Calculated properties

## HfO2(-111) (monoclinic, hydroxylated, terminal OH 2.3/nm², bridging OH 2.3/nm²), band of the antisymmetric Hf-O stretch of O bonded to three Hf and Si (mixed with the skeletal bend at Si bonded to three Cl and two O; one mode per cell) at the reacting site after the step O-H* + SiCl4 → O-SiCl3* + HCl, computational cell 1.3 nm² in area
PBEsol results
remark: not checked against measurements; the product may have lower forms; less sure, as it couples to atoms that were held; rough, from few k-points
in-plane IR intensity per cell (x + y): 750 km/mol

## GaN, complex formed by Ga-site Mn and interstitial Li (Mn_Ga–Li_i), charge +1, spin 2, about C1 symmetry, nucleus: Ga with 4 N at 1.94 to 1.96 Å, 3.14 Å from the atom with the most spin
DD-PBE0 on HSE06 geometries results
e²qQ/h for ⁶⁹Ga: 7.03 MHz
N↑ − N↓ in the atom's Voronoi cell: 0.009 electrons

## indium zinc oxide (amorphous, 5 In per 1 Zn), In atom (bonded to 5 O; 3.97 Å from the defect) (the higher in coupling of 2 such) at an O vacancy holding one H (charge +1; as H on metal; the missing O was bonded to 3 In and 1 Zn; nearest metals In at 1.8 Å, In at 2.0 Å, Zn at 2.2 Å, In at 2.4 Å and In at 3.4 Å)
r2SCAN results
remark: such values missed their lab check, which had only other elements; a learned potential made the glass; includes a lasting rearrangement of the glass
QCC C_Q for In-115: 212 MHz
η (EFG): 0.08

## MoP in P-6m2, no. 187, P-site Ga (Ga_P), chemical-potential range limited by precipitation of the pure elements or by vacancies forming spontaneously, without other compounds as competing phases
r2SCAN results
remark: not checked against measurements
Ga impurity formation energy in the Mo-rich limit, referenced to bulk Ga: 0.16 eV
Ga impurity formation energy in the P-rich limit, referenced to bulk Ga: 1.58 eV

## Ti replacing Al in the Mo(110) / a-Al2O3 / Mo(110) stack with 6.2 O atoms per nm² in excess, in the a-Al2O3 dielectric, 9.4 Å from the terminating plane of the electrode at interface 2, first shell of 4 O, density per area 8.9×10¹³ cm⁻²
r2SCAN results
remark: one site in one model; a level is partly filled, so the charge isn't a whole one
defect-to-electrode electron transfer (Bader charge analysis): 0.16
Bader charge on Ti: 2.06 e

## hydrogen-free silicon oxycarbide glass with 9 atomic percent carbon (simulated as Si42C10O64), reaction Si-C + H2S → Si-SH + H-C of one molecule with one Si-C bond, single typical site, bond length 1.93 Å, target Si coordination: 2 O and 2 C, leaving C coordination: 4 Si, angles to the bond at C: 108°, 111°, 127°
rev-vdW-DF2 on r2SCAN+rVV10 geometries results
remark: the same calculation in r2SCAN+rVV10 missed its lab check on reaction energies; the glass is a bond-switching model
energy of reaction from the separated gas molecule and glass, negative when energetically favored: 0.72 eV

## reaction AlH2(EtCp)* → AlH2* + (EtCp)* on Al/Ru-terminated RuAl(110)
harmonic transition-state theory on RPBE//rev-vdW-DF2 results
remark: close to its periodic image, so may depend on the cell's size; the barrier may be too low, as DFT didn't follow the whole path
base-10 logarithm of the per-site reverse rate constant in s⁻¹ at 300 °C and unit coverages: 3.2
log₁₀ of the surface reaction probability per collision from the gas phase at 300 °C: 0.0

## Ge, substitutional S (S_Ge), ground-state configuration in each charge state
HSE06 results
minimum principal component of the elastic dipole tensor for q = 0 (positive = expansive): -3.1 eV
second-largest principal component of the elastic dipole tensor for charge state 0 (positive if the defect expands the lattice): -3.1 eV
largest principal value of the elastic dipole tensor in charge state 0 (positive for lattice expansion): 9.5 eV